Calculated properties

When Hf1 Pb2 Se6 Sn1 in P4/mmm (under an applied pressure of 2.5 GPa) is calculated with DFT-PBEsol, the V/N is 26.5 A^3/atom.
We ran optB88-vdW on ordered In<sub>0.25</sub>Ga<sub>0.75</sub>Se in Cm (ε<sub>biax</sub> = -0.8% in the (100) plane) and found that its directional harmonic mean hole mass ⟨1/m<sub>h</sub>*⟩⁻¹ is 0.225 m_0.
When Ag1 Al2 Cu1 Ni2 in Amm2 is calculated with DFT-PBEsol, the V/N is 14.9 A^3/atom.
We ran DFT-r2SCAN on Al2 Ni1 in I4/mmm and found that its theoretical band gap is 0.00 eV.